Computed values

Q: What does DFT (LDA) give for a NpAsS(100) slab [P4/nmm] (9.5 Å film)?
A: The surface energy per unit area is 1.45 J/m².